Computed values

## zinc-blende SiC, Sc$_\text{C}$ defect, at the chemical-potential limit giving the lowest formation energy, Δμ(Sc) = -1.22 eV, Δμ(C) = -0.06 eV (elemental references)
r2SCAN with HSE06 band edges results
remark: not converged with the cell's size; an unsure finite-size correction; not checked against measurements
formation energy with Fermi level at valence band top (charge +4): 5.40 eV
formation energy with Fermi level at valence band top (charge +3): 5.59 eV

## diamond (C), N$_\text{i}$ defect, optimal growth conditions for doping, N at -1.03 eV on a chemical-potential scale where the pure element is 0
r2SCAN with HSE06 band edges results
remark: a lower state may be missing; not checked against measurements
formation energy with Fermi level at valence band top (charge +1): 10.17 eV
formation energy with Fermi level at valence band top (charge 0): 10.93 eV
formation energy with Fermi level at valence band top (charge -1): 14.98 eV
formation energy with Fermi level in mid gap: 10.93 eV

## triclinic ordered Hf$_{0.5}$Zr$_{0.5}$O$_2$ (space group #2), B$_\text{i}$ defect, ordered phase of the alloy, optimal growth conditions for incorporation, B chemical potential -0.18 eV relative to its elemental reference
r2SCAN with HSE06 band edges results
remark: a lower state may be missing; not checked against measurements
formation energy with Fermi level at valence band top (charge +3): -8.02 eV
formation energy with Fermi level at valence band top (charge +2): -4.00 eV
formation energy with Fermi level at valence band top (charge +1): -0.50 eV
formation energy with Fermi level at valence band top (charge 0): 4.15 eV
formation energy with Fermi level at valence band top (charge -1): 8.90 eV
formation energy with Fermi level in mid gap: 0.05 eV

## orthorhombic Ta$_3$N$_5$, F$_\text{N}$ defect, site 8f (3 Ta, ⟨d⟩ = 2.01 Å), Δμ(F) = -3.83 eV, Δμ(N) = -1.02 eV
r2SCAN with HSE06 band edges + a hydrogenic model with r2SCAN's band mass results
remark: not checked against measurements
formation energy with Fermi level at valence band top (charge +1): -1.20 eV
formation energy with Fermi level at valence band top (charge 0): 1.07 eV

## MgO (space group Fm-3m), As on O's site, in the growth that favours it most, with chemical potentials relative to the elements of -0.06 eV for As and -4.67 eV for O
r2SCAN with HSE06 band edges results
remark: not checked against measurements
formation energy with Fermi level at valence band top (charge +2): 2.56 eV
formation energy with Fermi level at valence band top (charge +1): 4.27 eV
formation energy with Fermi level at valence band top (charge 0): 6.85 eV
formation energy with Fermi level at valence band top (charge -1): 10.37 eV
formation energy with Fermi level in mid gap: 6.85 eV

## cubic Y$_2$O$_3$ (space group #206), Cu$_\text{i}$ defect, optimal growth conditions for doping, Cu at 0 eV on a chemical-potential scale where the pure element is 0
r2SCAN with HSE06 band edges results
remark: a lower state may be missing; the guest may have taken a host atom's site; not checked against measurements
formation energy with Fermi level at valence band top (charge -1): 8.48 eV

## ZnInGaO4 (space group R3m), Al on Zn's site, in the growth that favours it most, with chemical potentials relative to the elements of -3.89 eV for Al and -0.21 eV for Zn
r2SCAN with HSE06 band edges results
remark: not checked against measurements
formation energy with Fermi level at valence band top (charge +1): -2.74 eV
formation energy with Fermi level in mid gap: -1.22 eV

## 2H-WS$_2$, vanadium substitutional on W, at the chemical-potential limit giving the lowest formation energy, Δμ(V) = -3.09 eV, Δμ(W) = -2.63 eV (elemental references)
r2SCAN+rVV10 with HSE06 band edges results
remark: not checked against measurements
formation energy with Fermi level at valence band top (charge -1): 0.40 eV
formation energy with Fermi level in mid gap: -0.39 eV

## tetragonal perovskite BaTiO$_3$, In$_\text{Ba}$ defect, at the chemical-potential limit giving the lowest formation energy, Δμ(In) = -0.02 eV, Δμ(Ba) = -3.81 eV (elemental references)
r2SCAN with HSE06 band edges results
remark: the perfect host is probably unstable at 0 K; not checked against measurements
formation energy with Fermi level at valence band top (charge +1): -0.89 eV
formation energy with Fermi level at valence band top (charge 0): 1.54 eV
formation energy with Fermi level at valence band top (charge -1): 4.31 eV
formation energy with Fermi level in mid gap: 0.76 eV

## tetragonal perovskite PbTiO$_3$, N$_\text{i}$ defect, optimal growth conditions for doping, N at -1.03 eV on a chemical-potential scale where the pure element is 0
r2SCAN with HSE06 band edges results
remark: a lower state may be missing; not checked against measurements
formation energy with Fermi level at valence band top (charge +3): 2.17 eV
formation energy with Fermi level at valence band top (charge +2): 3.33 eV
formation energy with Fermi level at valence band top (charge 0): 4.94 eV
formation energy with Fermi level at valence band top (charge -1): 6.52 eV
formation energy with Fermi level at valence band top (charge -2): 9.45 eV
formation energy with Fermi level at valence band top (charge -3): 11.20 eV

## monoclinic YAl$_3$N$_4$ (space group #8), La$_\text{Al}$ defect, chemically ordered alloy, host site 2a with 4-fold N coordination, d$_{avg}$ = 1.96 Å, in the growth limit that most favors the defect, μ_La = -2.05 eV and μ_Al = -2.23 eV vs. the elements
r2SCAN with HSE06 band edges results
remark: the host itself is unstable; the chemical potentials are unsure; not converged with the cell's size; not checked against measurements
formation energy with Fermi level at valence band top (charge 0): 0.40 eV
formation energy with Fermi level at valence band top (charge -1): 4.43 eV
formation energy with Fermi level at valence band top (charge -2): 8.69 eV
formation energy with Fermi level at valence band top (charge -3): 11.85 eV
formation energy with Fermi level at valence band top (charge -4): 16.12 eV
formation energy with Fermi level in mid gap: 0.40 eV

## ferroelectric LiTaO$_3$, Ru$_\text{Ta}$ defect, at the chemical-potential limit giving the lowest formation energy, Δμ(Ru) = -1.39 eV, Δμ(Ta) = -8.51 eV (elemental references)
r2SCAN with HSE06 band edges results
remark: not checked against measurements
formation energy with Fermi level at valence band top (charge -3): 11.54 eV
formation energy with Fermi level in mid gap: 0.59 eV

## 2H-WSe$_2$, Cu$_\text{i}$ defect, optimal growth conditions for doping, Cu at 0 eV on a chemical-potential scale where the pure element is 0
r2SCAN+rVV10 with HSE06 band edges results
remark: a lower state may be missing; not checked against measurements
formation energy with Fermi level at valence band top (charge +1): 0.74 eV
formation energy with Fermi level at valence band top (charge 0): 2.12 eV
formation energy with Fermi level in mid gap: 1.49 eV

## cubic Sc2O3 (space group Ia-3), P on O's site, in the growth that favours it most, with chemical potentials relative to the elements of 0 eV for P and -4.17 eV for O
r2SCAN with HSE06 band edges results
remark: not checked against measurements
formation energy with Fermi level at valence band top (charge +3): -4.72 eV
formation energy with Fermi level at valence band top (charge +2): -1.57 eV
formation energy with Fermi level at valence band top (charge +1): 0.50 eV
formation energy with Fermi level at valence band top (charge 0): 4.14 eV
formation energy with Fermi level at valence band top (charge -1): 7.46 eV
formation energy with Fermi level in mid gap: 3.35 eV

## monoclinic Al$_7$BN$_8$ (space group #8), Ru$_\text{B}$ defect, ordered compound, μ$_i$ set to the pure elements
HSE06 hybrid DFT results
remark: a hybrid suits this metal reservoir poorly; not checked against measurements
formation energy with Fermi level at valence band top (charge -2): 9.84 eV

## monoclinic B$_4$C (space group #8), Mo$_\text{i}$ defect, optimal growth conditions for doping, Mo at -1.03 eV on a chemical-potential scale where the pure element is 0
r2SCAN with HSE06 band edges results
remark: a lower state may be missing; not checked against measurements
formation energy with Fermi level at valence band top (charge +1): 6.53 eV
formation energy with Fermi level at valence band top (charge 0): 8.09 eV
formation energy with Fermi level at valence band top (charge -1): 10.82 eV
formation energy with Fermi level at valence band top (charge -2): 13.96 eV
formation energy with Fermi level at valence band top (charge -3): 17.88 eV
formation energy with Fermi level in mid gap: 8.09 eV

## romarchite (SnO), Ru$_\text{Sn}$ defect, μ_Ru = 0 eV and μ_Sn = 0 eV, referenced to the elements
r2SCAN+rVV10 with HSE06 band edges results
remark: an unsure finite-size correction; not checked against measurements
formation energy with Fermi level at valence band top (charge +1): 3.23 eV
formation energy with Fermi level at valence band top (charge 0): 3.21 eV
formation energy with Fermi level at valence band top (charge -1): 4.09 eV
formation energy with Fermi level at valence band top (charge -2): 4.62 eV
formation energy with Fermi level in mid gap: 3.21 eV

## polar orthorhombic ZrO$_2$, Ru$_\text{i}$ defect, optimal growth conditions for doping, Ru at 0 eV on a chemical-potential scale where the pure element is 0
r2SCAN with HSE06 band edges results
remark: a lower state may be missing; not checked against measurements
formation energy with Fermi level at valence band top (charge +3): -3.30 eV
formation energy with Fermi level at valence band top (charge +2): -1.42 eV
formation energy with Fermi level at valence band top (charge +1): 2.04 eV
formation energy with Fermi level at valence band top (charge 0): 5.40 eV
formation energy with Fermi level at valence band top (charge -1): 9.95 eV
formation energy with Fermi level at valence band top (charge -2): 14.29 eV

## monoclinic HfO2 (space group P21/c), B on O's site, on the 4e site with 3 Hf + 1 O neighbours at a mean 2.19 Å, in the growth that favours it most, with chemical potentials relative to the elements of -1.57 eV for B and -5.67 eV for O
r2SCAN with HSE06 band edges results
remark: not checked against measurements
formation energy with Fermi level at valence band top (charge +4): -9.05 eV
formation energy with Fermi level at valence band top (charge +3): -6.31 eV
formation energy with Fermi level at valence band top (charge +2): -2.77 eV
formation energy with Fermi level at valence band top (charge +1): 0.76 eV
formation energy with Fermi level at valence band top (charge 0): 5.06 eV
formation energy with Fermi level at valence band top (charge -1): 9.56 eV

## zinc-blende BP, Cr$_\text{i}$ defect, optimal growth conditions for doping, Cr at -0.47 eV on a chemical-potential scale where the pure element is 0
r2SCAN with HSE06 band edges results
remark: a lower state may be missing; the defect may not keep this charge in a larger cell; an unsure finite-size correction; not checked against measurements
formation energy with Fermi level at valence band top (charge +3): 4.36 eV

## AlN, B$_\text{i}$ defect, optimal growth conditions for doping, B at 0 eV on a chemical-potential scale where the pure element is 0
r2SCAN with HSE06 band edges results
remark: a lower state may be missing; an unsure finite-size correction; not checked against measurements
formation energy with Fermi level at valence band top (charge +3): -2.38 eV
formation energy with Fermi level at valence band top (charge -3): 21.53 eV

## cubic perovskite SrTiO$_3$, Cr$_\text{i}$ defect, optimal growth conditions for doping, Cr at 0 eV on a chemical-potential scale where the pure element is 0
r2SCAN with HSE06 band edges results
remark: a lower state may be missing; not checked against measurements
formation energy with Fermi level at valence band top (charge +4): -6.12 eV
formation energy with Fermi level at valence band top (charge +3): -4.38 eV
formation energy with Fermi level at valence band top (charge +2): -2.63 eV
formation energy with Fermi level in mid gap: 0.54 eV

## ZnTe, C$_\text{i}$ defect, optimal growth conditions for doping, C at 0 eV on a chemical-potential scale where the pure element is 0
r2SCAN+rVV10 with HSE06 band edges results
remark: a lower state may be missing; not checked against measurements
formation energy with Fermi level at valence band top (charge +3): 5.50 eV
formation energy with Fermi level at valence band top (charge +2): 4.74 eV
formation energy with Fermi level at valence band top (charge +1): 4.73 eV
formation energy with Fermi level at valence band top (charge 0): 5.33 eV
formation energy with Fermi level at valence band top (charge -1): 6.56 eV
formation energy with Fermi level at valence band top (charge -2): 8.57 eV

## bixbyite Dy$_2$O$_3$, C$_\text{i}$ defect, atoms exchanged with reservoirs of the pure elements
HSE06 hybrid DFT results
remark: a lower state may be missing; the guest's 4f shell is frozen; not checked against measurements
formation energy with Fermi level at valence band top (charge -2): 13.58 eV